Computed values

| Crystal | Case | Method | Remark | log10 of the gas-surface reaction rate in s⁻¹ per free site at a reactant gas pressure of 1 Torr and 400 °C | log10 of the gas-surface reaction rate in s⁻¹ per free site at a reactant gas pressure of 1 Torr and 600 °C | log10 of the gas-surface reaction rate in s⁻¹ per free site at a reactant gas pressure of 1 Torr and 800 °C | log10 of the gas-surface reaction rate in s⁻¹ per free site at a reactant gas pressure of 1 Torr and 1000 °C | log10(k/s⁻¹) from the adsorbed state at 400 °C | log10(k/s⁻¹) from the adsorbed state at 600 °C |
|---|---|---|---|---|---|---|---|---|---|
| otherwise H-passivated Si(001)-2×1 surface with rebonded SB steps | reaction SiH4(g) → SiH3* + H* (dissociative adsorption) at the two atoms of the upper terrace's last dimer (bare Si and bare Si), 4.73 nm² cell | transition-state theory on HSE06-D3(BJ)//r²SCAN+rVV10 with a ωB97M-V cluster correction | r2SCAN+rVV10 missed its lab check on barriers | 2.3 | 2.5 | 2.6 | 2.7 | 8.6 | 9.1 |